Simulation summary

| formula | case | functional | remark | initial-state contribution to the Zn 1s binding energy shift from the average over Zn atoms in the defect-free film [eV] | Zn 1s binding energy shift in the initial-state approximation, relative to the same atom without the defect [eV] |
|---|---|---|---|---|---|
| amorphous InGaZnO4 (cooled at 3 K/ps) | Zn atom (neighbours O at 1.97, 2.01, 2.04 and 2.09 Å; H at 1.81 Å; nearest metal Ga at 2.97 Å; 1.81 Å from the defect) at interstitial H (charge -1; as H on metal; nearest metals Zn at 1.8 Å, Zn at 2.0 Å, Ga at 2.0 Å, Ga at 2.8 Å and Zn at 3.1 Å) | r2SCAN | not checked against measurements; a learned potential made the glass; usually not the lowest form at this charge; without the cell's charged background, about 0.2 eV higher per unit of positive charge; with the core hole its sign may differ | -0.29 | -0.19 |